Relaxed structures from a DFT study of interstitial O near the interface of amorphous HfO2 on amorphous InGa3Zn2O8

They can include metastable forms and reference structures, such as a clean host or a free molecule. Learned potentials proposed many of the starting structures, and made any amorphous part.

A periodic cell (Ga30Hf40In10O161Zn20, charge -1, net moment 1 μB), relaxed in r2SCAN:
261
Lattice="11 0 0 0 11 0 0 0 25.96" pbc="T T T"
O 6.234 8.433 0.008
Ga 0.842 4.859 0.175
O 0.609 1.347 0.393
O 4.231 0.003 0.648
Ga 1.781 9.396 0.561
O 4.482 5.75 0.723
O 10.261 5.873 0.916
O 0.449 8.139 0.851
O 3.405 8.474 0.906
Zn 4.745 1.893 0.988
In 9.742 2.447 1.099
O 7.714 9.984 1.287
O 1.815 5.556 1.634
Zn 7.279 0.876 1.699
O 7.15 5.899 1.686
Zn 7.042 8.011 1.78
In 9.78 9.839 1.837
Zn 5.672 4.609 2.016
O 1.03 10.406 1.95
O 6.218 2.662 2.075
Ga 4.46 9.797 2.09
Ga 1.394 1.321 2.161
O 3.146 2.044 2.17
Ga 0.516 6.821 2.258
O 8.974 7.806 2.341
O 0.567 3.071 2.352
O 9.261 0.914 2.527
O 8.914 3.814 2.483
Ga 8.881 5.707 2.506
In 3.448 6.765 2.494
Zn 2.615 3.861 2.664
O 5.195 8.091 2.842
O 5.763 0.082 2.904
O 1.717 7.898 3.151
O 4.245 4.877 3.343
Zn 7.516 3.066 3.503
O 10.573 5.862 3.527
O 3.328 10.207 3.491
Zn 4.028 1.032 3.765
Ga 0.115 4.117 3.843
Ga 1.471 9.711 3.759
O 10.307 9.663 3.96
O 1.152 0.816 4.07
O 8.17 6.074 4.286
Ga 6.698 10.652 4.412
O 1.859 4.373 4.46
In 9.028 7.996 4.507
In 10.038 0.844 4.563
Ga 5.425 7.84 4.698
O 7.04 8.883 4.668
O 3.488 6.831 4.838
O 10.155 3.051 5.004
O 6.643 3.573 5.053
O 8.035 0.683 5.187
O 3.624 2.193 5.188
Ga 3.472 4.947 5.152
Ga 7.245 5.195 5.572
O 1.587 9.293 5.596
O 5.597 0.308 5.749
O 5.933 6.446 5.742
In 1.888 1.404 6.059
Zn 5.165 2.819 6.125
Ga 2.711 7.963 6.053
O 4.529 8.639 6.301
O 10.88 0.466 6.515
O 9.638 8.051 6.483
Ga 10.505 3.596 6.734
Zn 10.973 9.444 6.703
O 4.185 4.5 6.808
Ga 7.24 0.664 6.935
Ga 4.663 10.335 7.003
O 1.279 3.17 7.054
O 10.574 5.388 7.074
O 7.989 5.181 7.276
O 3.069 0.112 7.366
Zn 5.672 7.282 7.413
O 6.432 2.237 7.529
Ga 9.154 6.651 7.594
O 2.103 7.327 7.645
O 9.436 2.588 7.845
O 8.582 10.843 7.986
O 6.128 10.449 8.129
Zn 0.964 5.852 8.218
Ga 10.131 0.898 8.338
O 7.445 7.63 8.254
O 0.476 9.591 8.625
O 1.005 1.117 8.688
In 7.755 3.57 8.667
Ga 4.252 4.676 8.724
Ga 2.134 10.456 8.845
Zn 1.753 2.933 8.88
O 4.568 6.652 8.878
Ga 7.61 9.408 8.858
Zn 5.442 1.652 9.124
O 3.771 2.87 9.105
O 10.22 6.842 9.241
O 3.563 9.213 9.338
Ga 2.873 7.434 9.371
O 6.05 4.62 9.513
O 2.371 5.437 9.556
Ga 10.772 8.61 10.011
O 7.114 2.094 10.134
In 6.361 6.645 10.134
O 9.001 9.273 10.195
O 9.841 1.096 10.295
O 6.414 8.913 10.396
O 2.117 0.288 10.498
O 8.859 4.142 10.526
O 4.821 0.641 10.589
O 1.441 7.846 10.613
Ga 9.563 5.85 10.717
Ga 4.771 9.832 10.679
O 1.252 3.078 10.751
Ga 8.181 0.93 11.071
In 3.294 1.983 11.134
Zn 0.391 0.36 11.215
O 8.14 6.843 11.201
Ga 1.897 4.796 11.389
Zn 7.248 3.506 11.604
O 3.611 4.038 11.623
O 0.016 5.255 11.668
Ga 7.932 8.798 11.687
O 5.147 6.692 11.84
O 0.044 9.515 11.912
In 10.292 3.035 11.955
O 7.59 10.656 12.245
O 4.434 9.319 12.377
Ga 4.767 5.078 12.502
Ga 1.164 8.023 12.5
O 8.301 2.074 12.58
O 2.13 6.326 12.817
O 0.089 1.285 12.936
O 3.066 1.079 13.018
O 6.23 4.115 13.026
Zn 5.683 8.054 13.189
O 1.402 3.759 13.317
O 10.594 7.346 13.386
O 7.586 8.237 13.384
Zn 10.363 10.34 13.506
Zn 3.45 10.247 13.641
O 9.776 4.102 13.798
Hf 0.264 5.474 13.845
Hf 7.425 0.807 14.108
Hf 1.708 2.018 14.092
O 2.113 8.617 14.076
O 4.273 5.256 14.336
Zn 8.941 7.459 14.518
Hf 3.169 6.921 14.704
O 5.775 2.011 14.753
O 8.901 10.654 14.755
O 4.915 7.939 14.966
Hf 5.635 3.987 15.071
O 0.435 10.613 15.105
O 6.087 10.588 15.276
O 8.534 2.114 15.361
O 1.656 5.663 15.354
O 3.178 2.57 15.525
O 3.231 10.635 15.528
O 7.261 5.023 15.593
O 10.052 5.925 15.585
O 0.601 2.023 15.804
Hf 9.075 4.091 15.771
Hf 9.989 0.814 16.103
Hf 4.619 0.96 16.126
O 7.964 7.87 16.146
Hf 1.573 9.414 16.176
Hf 6.17 8.838 16.419
O 2.717 7.646 16.615
O 10.986 8.064 16.733
O 10.947 4.052 16.997
O 5.39 3.956 17.078
Hf 0.65 6.152 17.054
Hf 1.872 2.963 17.172
O 10.082 10.359 17.525
O 5.969 1.199 17.619
O 5.484 7.17 17.558
O 8.44 4.255 17.711
Hf 9.13 8.469 17.746
Hf 6.832 5.594 17.812
O 3.505 1.821 17.893
O 9.559 1.81 17.884
O 4.922 9.71 17.893
O 7.472 9.66 17.911
O 2.137 10.07 17.922
O 2.16 4.818 18.007
Hf 3.685 8.068 18.441
O 1.071 1.788 18.617
O 8.227 6.822 18.687
Hf 5.281 2.818 18.821
Hf 10.062 3.626 18.879
O 10.742 5.739 18.886
O 1.662 7.512 19.012
Hf 6.408 10.918 19.212
Hf 10.071 0.404 19.265
Hf 2.677 0.477 19.333
O 6.099 4.736 19.453
O 10.125 8.413 19.554
O 3.84 6.42 19.656
O 6.926 2.081 19.802
Hf 1.777 5.618 19.916
O 4.636 0.924 19.996
O 3.278 9.41 20.098
O 8.353 10.794 20.113
O 0.772 10.772 20.197
O 0.725 3.901 20.326
O 8.869 4.511 20.267
O 4.168 3.432 20.429
Hf 9.449 6.489 20.445
O 9.856 2.074 20.458
Hf 0.955 8.758 20.516
O 6.128 9.731 20.915
O 2.368 1.579 21.148
Hf 4.734 5.313 21.182
Hf 7.604 3.262 21.276
O 0.393 6.772 21.269
O 8.045 7.679 21.32
Hf 0.563 2.28 21.514
O 2.654 5.592 21.741
Hf 8.087 9.626 21.804
Hf 4.369 9.044 21.872
O 10.248 9.458 21.933
Hf 4.205 2.006 22.007
O 6.631 4.904 21.995
O 5.275 7.174 22.005
O 2.272 8.434 22.141
O 6.219 2.145 22.502
O 9.118 5.725 22.494
O 4.242 10.964 22.526
O 8.701 2.793 22.917
O 4.231 3.974 22.898
Hf 7.213 6.686 22.953
O 0.486 3.467 23.112
Hf 1.618 6.761 23.072
O 0.406 0.94 23.227
O 7.122 8.736 23.458
O 8.646 10.764 23.472
Hf 10.648 10.155 23.736
Hf 9.671 4.348 23.831
O 3.157 1.716 24.012
O 0.342 8.216 23.971
O 4.233 8.922 24.017
Hf 7.089 2.224 24.405
O 3.081 6.361 24.402
O 0.284 5.795 24.488
O 5.769 5.983 24.467
Hf 3.906 10.863 24.559
O 6.061 0.33 24.706
Hf 1.258 2.167 24.67
O 8.415 6.717 24.745
Hf 4.123 4.491 24.783
O 1.889 10.326 24.949
O 8.006 3.99 24.989
Hf 7.48 9.956 25.128
O 5.405 3.016 25.39
Hf 10.175 7.375 25.382
Hf 4.597 7.467 25.373
O 10.656 3.502 25.509
O 2.309 3.826 25.464
O 9.588 9.441 25.476
Zn 7.212 5.528 25.792
O 8.214 1.337 25.88

A periodic cell (Ga30Hf40In10O161Zn20), relaxed in r2SCAN:
261
Lattice="11 0 0 0 11 0 0 0 25.96" pbc="T T T"
O 6.241 8.414 0
Ga 0.828 4.869 0.124
O 0.608 1.312 0.352
Ga 1.778 9.37 0.537
O 4.493 5.76 0.706
O 4.292 10.998 0.665
O 0.426 8.131 0.849
O 10.233 5.855 0.909
O 3.418 8.475 0.891
Zn 4.774 1.893 0.984
In 9.731 2.431 1.08
O 7.676 9.981 1.296
O 1.789 5.554 1.594
Zn 7.284 0.858 1.726
O 7.144 5.843 1.677
Zn 7.028 7.992 1.771
In 9.765 9.796 1.805
O 1.043 10.378 1.94
Zn 5.676 4.566 2.005
Ga 1.392 1.274 2.111
O 6.233 2.636 2.142
Ga 4.499 9.797 2.105
O 3.138 2.032 2.157
Ga 0.473 6.785 2.243
O 0.542 3.002 2.318
O 8.944 7.78 2.334
In 3.452 6.808 2.388
O 9.327 0.853 2.47
Zn 2.511 3.854 2.536
Ga 8.837 5.664 2.512
O 8.96 3.755 2.615
O 5.229 8.092 2.856
O 5.763 0.079 3.001
O 1.69 7.856 3.123
O 4.171 4.882 3.257
O 10.521 5.841 3.53
O 3.339 10.197 3.487
Zn 7.537 2.921 3.63
Zn 4.041 1.061 3.712
Ga 1.504 9.657 3.718
Ga 10.979 4.043 3.78
O 10.294 9.611 3.961
O 1.166 0.749 4.067
O 8.1 6.057 4.293
O 1.743 4.317 4.368
In 10.069 0.753 4.505
In 9.031 7.937 4.493
Ga 6.711 10.628 4.492
Ga 5.452 7.815 4.731
O 7.075 8.861 4.719
O 3.493 6.942 4.772
Ga 3.3 5.081 4.901
O 8.012 0.914 4.969
O 10.216 2.913 5.022
O 6.61 3.559 5.137
O 3.67 2.064 5.272
Ga 7.225 5.192 5.619
O 1.63 9.308 5.578
O 5.826 6.354 5.771
O 5.828 0.231 5.996
In 1.93 1.167 6.011
Ga 2.782 8.018 6.096
Zn 5.111 2.832 6.218
O 9.787 7.824 6.429
O 4.578 8.642 6.358
O 10.806 0.279 6.548
O 3.184 4.72 6.722
Zn 0.023 9.278 6.668
Ga 7.462 1.039 6.796
Ga 10.493 3.287 6.79
Ga 4.747 10.315 7.146
O 10.816 5.044 7.205
O 1.107 2.562 7.338
O 4.498 4.459 7.342
O 8.131 5.135 7.269
O 3.034 10.965 7.401
Ga 9.506 6.393 7.532
Zn 5.509 7.087 7.499
O 6.369 2.282 7.609
O 9.143 2.261 7.598
O 2.1 7.358 7.668
Zn 1.573 5.426 7.786
O 8.316 10.69 7.803
Ga 9.941 0.548 8.232
O 7.199 7.621 8.314
O 0.39 9.776 8.64
O 5.768 10.409 8.646
In 7.746 3.556 8.691
Ga 7.412 9.367 8.89
Ga 2.202 10.266 8.909
Zn 1.8 2.518 9.06
O 4.546 6.577 9.106
Zn 5.511 1.421 9.236
O 10.169 6.871 9.204
O 3.818 2.699 9.269
Ga 4.269 4.548 9.334
Ga 2.806 7.316 9.462
O 2.391 5.36 9.611
O 3.475 9.113 9.562
O 6.156 4.562 9.827
O 1.98 0.675 10.02
Ga 10.699 8.607 9.959
O 9.951 0.975 10.058
O 7.223 1.977 10.075
O 8.96 9.304 10.13
In 6.428 6.692 10.216
O 8.937 4.123 10.426
O 1.323 7.819 10.598
O 6.46 8.885 10.592
Ga 9.606 5.846 10.663
Ga 4.836 9.826 10.737
O 1.22 3.057 10.807
O 4.912 0.641 10.913
Ga 8.345 0.901 11.036
Zn 0.503 0.387 11.179
In 3.354 1.935 11.26
O 8.239 6.848 11.271
Ga 1.868 4.753 11.441
Zn 7.187 3.473 11.503
O 3.694 4.106 11.504
O 0.008 5.263 11.694
Ga 8.027 8.793 11.739
O 5.218 6.685 11.929
O 0.082 9.583 11.901
In 10.267 3.116 11.985
O 7.822 10.662 12.276
O 4.408 9.259 12.416
O 8.338 2.116 12.498
Ga 1.137 8.041 12.5
Ga 4.805 5.083 12.557
O -0.001 1.3 12.837
O 2.142 6.335 12.813
O 2.848 0.938 12.989
O 6.259 4.074 13.014
Zn 5.727 8.077 13.228
O 1.438 3.755 13.301
O 10.6 7.367 13.399
O 7.624 8.261 13.44
Zn 10.357 10.405 13.491
Zn 3.452 10.196 13.675
O 9.81 4.122 13.839
Hf 0.284 5.505 13.865
Hf 7.436 0.817 14.102
Hf 1.573 1.971 14.101
O 2.078 8.604 14.102
O 4.296 5.222 14.375
Zn 8.936 7.417 14.557
O 5.734 2.012 14.731
Hf 3.186 6.924 14.711
O 8.927 10.678 14.782
O 4.924 7.934 14.997
Hf 5.748 4.003 15.055
O 0.537 10.8 15.068
O 8.477 2.139 15.347
O 6.125 10.604 15.261
O 1.677 5.659 15.371
O 3.046 2.434 15.512
O 7.346 5.052 15.589
O 10.082 5.947 15.605
O 3.302 10.554 15.559
O 0.414 2.216 15.755
Hf 9.151 4.084 15.814
Hf 9.962 0.857 16.116
Hf 4.606 0.968 16.121
O 7.949 7.847 16.189
Hf 1.555 9.456 16.162
Hf 6.179 8.862 16.426
O 2.695 7.66 16.614
O 10.985 8.104 16.708
O 5.415 3.974 17.045
O 10.967 4.127 17.069
Hf 0.694 6.208 17.079
Hf 1.841 2.996 17.156
O 10.142 10.386 17.506
O 5.962 1.224 17.606
O 5.483 7.2 17.573
O 8.451 4.285 17.731
Hf 9.139 8.499 17.746
Hf 6.858 5.64 17.8
O 9.526 1.842 17.886
O 3.506 1.877 17.896
O 4.947 9.735 17.913
O 7.505 9.715 17.89
O 2.153 10.079 17.912
O 2.193 4.833 18.018
Hf 3.687 8.095 18.429
O 1.055 1.778 18.557
O 8.242 6.856 18.703
Hf 5.282 2.855 18.795
Hf 10.06 3.658 18.907
O 10.757 5.78 18.912
O 1.658 7.526 18.995
Hf 6.411 10.95 19.202
Hf 10.072 0.422 19.254
Hf 2.684 0.501 19.313
O 6.098 4.776 19.43
O 10.135 8.455 19.55
O 3.837 6.461 19.665
O 6.922 2.11 19.788
Hf 1.784 5.633 19.918
O 4.638 0.943 19.989
O 3.268 9.433 20.093
O 8.356 10.822 20.114
O 0.776 10.805 20.192
O 0.741 3.905 20.319
O 8.875 4.54 20.292
O 4.187 3.455 20.423
O 9.867 2.089 20.452
Hf 9.46 6.521 20.451
Hf 0.968 8.787 20.506
O 6.132 9.756 20.907
O 2.377 1.603 21.125
Hf 4.739 5.338 21.167
Hf 7.594 3.28 21.268
O 0.401 6.805 21.274
O 8.052 7.709 21.323
Hf 0.571 2.282 21.507
O 2.658 5.609 21.744
Hf 8.083 9.654 21.8
Hf 4.374 9.066 21.856
O 10.249 9.484 21.933
Hf 4.214 2.019 21.987
O 6.631 4.924 21.984
O 5.279 7.196 22.004
O 2.275 8.46 22.143
O 6.222 2.159 22.5
O 9.121 5.751 22.509
O 4.242 10.98 22.524
O 8.698 2.796 22.905
O 4.233 3.979 22.892
Hf 7.214 6.708 22.941
O 0.49 3.469 23.106
Hf 1.62 6.787 23.061
O 0.425 0.938 23.214
O 7.112 8.759 23.452
O 8.646 10.78 23.484
Hf 10.642 10.168 23.733
Hf 9.672 4.342 23.809
O 3.171 1.727 24.02
O 0.333 8.231 23.977
O 4.243 8.937 24.004
Hf 7.095 2.231 24.397
O 5.763 5.978 24.445
O 3.071 6.36 24.404
O 0.273 5.803 24.472
Hf 3.923 10.875 24.557
O 6.067 0.344 24.696
Hf 1.266 2.166 24.655
Hf 4.118 4.49 24.769
O 8.387 6.747 24.751
O 8.019 3.992 24.987
O 1.921 10.32 24.951
Hf 7.47 9.957 25.127
Hf 4.608 7.47 25.328
O 5.419 3.034 25.416
Hf 10.156 7.373 25.368
O 10.653 3.493 25.498
O 2.308 3.824 25.468
O 9.572 9.443 25.486
Zn 7.2 5.529 25.769
O 8.197 1.349 25.895

A periodic cell (Ga30Hf40In10O161Zn20), relaxed in r2SCAN:
261
Lattice="11 0 0 0 11 0 0 0 25.96" pbc="T T T"
O 6.272 8.386 0.012
Ga 0.889 4.842 0.179
O 0.643 1.325 0.367
Ga 1.832 9.373 0.576
O 4.528 5.737 0.749
O 4.304 10.976 0.665
O 10.322 5.84 0.945
O 0.452 8.155 0.875
O 3.454 8.448 0.922
Zn 4.815 1.875 0.965
In 9.76 2.44 1.07
O 7.731 9.939 1.292
Zn 7.314 0.829 1.68
O 1.855 5.513 1.672
O 7.194 5.822 1.709
Zn 7.092 7.95 1.765
In 9.827 9.763 1.763
O 1.135 10.411 1.973
Ga 1.454 1.296 2.11
O 3.198 2.026 2.147
O 6.271 2.607 2.126
Zn 5.717 4.551 2.074
Ga 4.511 9.761 2.096
Ga 0.546 6.788 2.27
O 9.017 7.729 2.317
O 9.36 0.837 2.406
O 0.613 3.017 2.363
Ga 8.919 5.63 2.532
In 3.502 6.748 2.506
O 8.984 3.731 2.587
Zn 2.64 3.832 2.655
O 5.251 8.075 2.876
O 5.814 0.046 2.955
O 1.761 7.881 3.125
O 4.239 4.851 3.367
O 3.399 10.17 3.52
Zn 7.591 2.869 3.61
O 10.65 5.796 3.57
Zn 4.12 1.013 3.663
Ga 1.544 9.682 3.771
Ga 0.146 4.038 3.865
O 10.364 9.61 3.865
O 1.239 0.813 4.125
O 8.222 6.069 4.293
In 10.119 0.806 4.375
In 9.117 7.964 4.471
Ga 6.793 10.697 4.45
O 1.911 4.057 4.59
Ga 5.548 7.957 4.713
O 7.178 8.933 4.665
O 8.048 1.026 4.91
O 3.382 6.766 4.882
O 10.29 2.925 5.065
O 6.688 3.601 5.084
O 3.887 2.108 5.157
Ga 3.463 4.942 5.159
Ga 7.242 5.239 5.552
O 1.607 9.238 5.604
O 5.903 6.478 5.688
In 2.043 1.717 5.912
O 5.936 0.215 5.989
Ga 2.757 7.945 6.093
Zn 5.207 2.966 6.189
O 4.554 8.693 6.28
O 10.397 10.919 6.298
O 9.68 7.851 6.459
Ga 7.52 1.106 6.771
Ga 10.457 3.393 6.84
O 4.128 4.524 6.848
Zn 0.089 9.085 6.778
O 0.252 0.861 7.067
Ga 4.704 10.401 7.061
O 3.04 0.162 7.283
O 1.252 3.121 7.28
O 7.838 5.222 7.318
O 10.422 5.155 7.332
Zn 5.62 7.221 7.406
O 6.36 2.304 7.588
O 9.113 2.329 7.64
Ga 9.064 6.611 7.662
O 1.952 7.408 7.676
O 8.28 10.829 7.943
Zn 0.918 5.787 8.233
O 7.355 7.672 8.252
Ga 9.895 0.642 8.422
O 5.705 10.377 8.598
In 7.675 3.616 8.705
O 0.317 9.83 8.666
Ga 2.134 10.449 8.74
Ga 4.185 4.674 8.788
O 4.494 6.686 8.876
Ga 7.389 9.435 8.895
Zn 1.742 2.697 9.021
O 3.769 2.869 9.147
Zn 5.459 1.512 9.164
O 10.154 6.925 9.237
Ga 2.776 7.423 9.41
O 3.355 9.233 9.46
O 5.978 4.642 9.598
O 2.339 5.468 9.584
O 1.885 0.821 9.904
Ga 10.686 8.698 10.043
O 7.141 2.058 10.123
O 9.893 1.059 10.217
In 6.289 6.662 10.182
O 8.911 9.353 10.178
O 8.834 4.172 10.475
O 6.371 8.855 10.503
O 1.306 7.839 10.606
Ga 4.767 9.882 10.609
Ga 9.526 5.89 10.701
O 4.801 0.7 10.766
O 1.119 3.153 10.777
Ga 8.237 0.935 11.082
Zn 0.557 0.461 11.226
In 3.302 2.024 11.173
O 8.106 6.868 11.204
Ga 1.823 4.832 11.41
Zn 7.196 3.49 11.576
O 3.522 4.048 11.681
O 10.951 5.325 11.694
Ga 7.904 8.809 11.713
O 5.052 6.696 11.864
O 0.091 9.628 11.875
In 10.244 3.128 12.013
O 4.376 9.337 12.318
O 7.624 10.68 12.26
Ga 4.714 5.079 12.529
Ga 1.122 8.055 12.499
O 8.299 2.113 12.554
O 2.083 6.341 12.817
O 2.76 0.951 12.876
O 10.968 1.314 12.884
O 6.203 4.132 12.999
Zn 5.618 8.101 13.164
O 1.287 3.755 13.347
O 10.55 7.422 13.391
O 7.527 8.248 13.402
Zn 10.344 10.409 13.482
Zn 3.408 10.237 13.61
O 9.697 4.19 13.812
Hf 0.22 5.534 13.869
Hf 7.398 0.819 14.114
Hf 1.586 1.99 14.103
O 2.075 8.623 14.075
O 4.263 5.254 14.373
Zn 8.893 7.476 14.526
O 5.72 2.028 14.727
Hf 3.154 6.935 14.709
O 8.893 10.67 14.755
O 4.889 7.964 14.961
Hf 5.683 4.018 15.06
O 0.477 10.737 15.07
O 6.092 10.613 15.272
O 8.478 2.138 15.358
O 1.635 5.684 15.359
O 3.07 2.486 15.493
O 3.255 10.611 15.501
O 7.287 5.058 15.6
O 10.047 5.96 15.613
O 0.459 2.136 15.786
Hf 9.097 4.102 15.803
Hf 9.942 0.84 16.111
Hf 4.593 0.973 16.12
O 7.943 7.875 16.162
Hf 1.55 9.453 16.156
Hf 6.155 8.856 16.412
O 2.691 7.668 16.608
O 10.98 8.104 16.719
O 10.945 4.105 17.035
O 5.383 3.956 17.051
Hf 0.666 6.2 17.076
Hf 1.836 2.984 17.161
O 5.468 7.187 17.548
O 10.097 10.379 17.514
O 5.952 1.208 17.61
O 8.429 4.273 17.726
Hf 9.123 8.489 17.747
Hf 6.837 5.627 17.807
O 9.526 1.831 17.889
O 3.492 1.856 17.888
O 4.92 9.723 17.893
O 7.474 9.689 17.898
O 2.14 10.096 17.897
O 2.172 4.826 18.01
Hf 3.678 8.082 18.431
O 1.047 1.792 18.59
O 8.228 6.843 18.69
Hf 5.276 2.835 18.804
Hf 10.055 3.645 18.894
O 10.747 5.758 18.904
O 1.653 7.514 18.994
Hf 6.407 10.935 19.208
Hf 10.069 0.419 19.259
Hf 2.675 0.49 19.322
O 6.079 4.763 19.432
O 10.131 8.428 19.549
O 3.838 6.451 19.67
O 6.921 2.091 19.79
Hf 1.783 5.621 19.92
O 4.632 0.926 19.989
O 3.262 9.419 20.091
O 8.357 10.8 20.114
O 0.771 10.786 20.19
O 0.729 3.902 20.326
O 8.863 4.525 20.275
O 4.181 3.433 20.43
Hf 9.462 6.499 20.448
O 9.85 2.084 20.463
Hf 0.963 8.766 20.514
O 6.134 9.732 20.914
O 2.373 1.589 21.14
Hf 4.748 5.316 21.172
Hf 7.619 3.248 21.275
O 0.409 6.782 21.274
O 8.048 7.675 21.32
Hf 0.566 2.279 21.512
O 2.665 5.583 21.744
Hf 8.091 9.62 21.797
Hf 4.374 9.035 21.863
O 10.262 9.449 21.93
Hf 4.219 1.998 21.997
O 6.646 4.893 21.985
O 5.292 7.168 22.015
O 2.287 8.434 22.145
O 6.236 2.129 22.497
O 9.14 5.725 22.5
O 4.244 10.951 22.523
O 8.715 2.791 22.924
O 4.25 3.961 22.899
Hf 7.232 6.671 22.953
O 0.498 3.459 23.114
Hf 1.642 6.757 23.072
O 0.434 0.921 23.224
O 7.157 8.713 23.468
O 8.661 10.754 23.471
Hf 10.659 10.142 23.727
Hf 9.688 4.347 23.839
O 3.189 1.705 24.02
O 0.354 8.203 23.979
O 4.273 8.907 24.018
Hf 7.124 2.201 24.392
O 3.103 6.343 24.413
O 0.318 5.783 24.501
O 5.794 5.954 24.47
Hf 3.939 10.847 24.559
O 6.086 0.313 24.697
Hf 1.289 2.159 24.654
Hf 4.155 4.471 24.779
O 8.45 6.665 24.762
O 8.048 3.952 25.022
O 1.944 10.295 24.967
Hf 7.495 9.932 25.127
O 5.449 3.005 25.398
Hf 10.2 7.346 25.389
Hf 4.624 7.443 25.37
O 10.692 3.494 25.511
O 2.344 3.809 25.475
O 9.598 9.415 25.469
Zn 7.219 5.489 25.803
O 8.234 1.305 25.872
